Simulation summary

| Crystal | Symmetry | Theory | Remark | ΔE_mix vs. Cm KAgZn3O4 and Cm KAgZn3S4 [meV per atom] |
|---|---|---|---|---|
| KAgZn3S2O2 | Cm | SOGGA | doubtful: it includes the strain energy of another functional's geometry | 54.12 |
| KAgZn3SO3 | Cm | DFT-HSE06 | doubtful: the cell and its end members may not have kept one structure | 38.67 |
| KAgZn3S3O | Cm | DFT-r2SCAN | doubtful: the cell and its end members may not have kept one structure | 42.51 |